DFT results

With DFT-PBEsol, we obtain for CaMgSe2 [R3m, #160] a B0 of 57 GPa.
Calculations on Au3Pd2 [I4/mmm, #139] with PET-OMAD-S (machine-learned potential) yield a B0 of 175 GPa.
Calculations on TiNiAl2 [Cmcm, #63] with DFT-r2SCAN yield a B0 of 140 GPa.
With SevenNet-0 (machine-learned potential), we obtain for BaVF6 [R-3m, #166] a B0 of 50 GPa.
With MACE-MPA-0 (machine-learned potential), we obtain for BaRu2S4O2 [C2, #5] (remark: doubtful: it relaxed to a cell whose proportions differ from the given one's by over 8%) a B0 of 32 GPa.
Calculations on La2Mn4AlGa3C2 [I4mm, #107] with MACE-MPA-0 (machine-learned potential) yield a B0 of 101 GPa.
Calculations on Lu3RhNi2 [P4/mmm, #123] with vdW-DF2 yield a B0 of 91 GPa.
With DFT-PBEsol, we obtain for Sc2InGa3N6 [P-3m1, #164] a B0 of 212 GPa.
Calculations on BeZn3S4 [I-42m] with PET-OMat-S (machine-learned potential) yield a B0 of 75 GPa.
Calculations on MnCo2Al3 [P4/mmm, #123] with DFT-r2SCAN (remark: doubtful) yield a B0 of 125 GPa.
Calculations on BaInP [P3m1, #156] with DFT-PBEsol yield a B0 of 38 GPa.
With DFT-PBEsol, we obtain for TaAlSi [Fdd2, #43] a B0 of 169 GPa.
With PET-OMAD-S (machine-learned potential), we obtain for Ta2NbWSe6 [R3, #146] (remark: doubtful: the cell is unstable against strain in DFT) a B0 of 122 GPa.
Calculations on Ca4AsSeSCl [I-4m2] with DFT (LDA) yield a B0 of 53 GPa.
Calculations on CdAsO2Cl [P21/m, #11] with DFT-PBEsol yield a B0 of 57 GPa.
Calculations on Li5HF4 [R-3m] with DFT-PBEsol yield a B0 of 63 GPa.
With DFT-PBEsol, we obtain for Pb2CdSnS4 [R-3m, #166] a B0 of 66 GPa.
Calculations on ZnHfN2 [R-3m, #166] with PET-OMat-S (machine-learned potential) yield a B0 of 163 GPa.
Calculations on TiTaAuC [R3m, #160] with PET-MAD-S 1.6 (machine-learned potential) yield a B0 of 167 GPa.
Calculations on VAu3 [P4/nmm, #129] with DFT-PBEsol yield a B0 of 178 GPa.
Calculations on Mg2PtO4 [Cmmm, #65] with DFT-PBEsol yield a B0 of 115 GPa.
With PET-OMAD-S (machine-learned potential), we obtain for La3Rh2In3 [P-62m, #189] a B0 of 68 GPa.
Calculations on Lu2Si2O7 (lutetium pyrosilicate) [Fd-3m, #227] with DFT-PBEsol yield a B0 of 245 GPa.
With PET-OMAD-S (machine-learned potential), we obtain for In5B2AsSb6 [R3m, #160] a B0 of 51 GPa.
Calculations on Cd6TeSe5 [Cm, #8] with bond-order (force field) yield a B0 of 49 GPa.
With DFT-PBEsol, we obtain for NaHgInBr6 [P312, #149] a B0 of 18 GPa.
With DFT-PBEsol, we obtain for MgCu2SiS2Te2 [C2, #5] a B0 of 67 GPa.
Calculations on KNaIn2I2Br2 [P2/m] with DFT-PBEsol yield a B0 of 17 GPa.
Calculations on YHfB4 [P6/mmm, #191] (1:1 superlattice) with PET-OMAD-S (machine-learned potential) yield a B0 of 192 GPa.
Calculations on Ca3Mg2Cu2P4 [P-3m1, #164] with DFT-PBEsol yield a B0 of 71 GPa.
Calculations on RbCsAg2Au2P2 [C2, #5] with DFT-PBEsol yield a B0 of 34 GPa.
Calculations on ZrSnPt6 [Fm-3m, #225] with DFT-PBEsol yield a B0 of 240 GPa.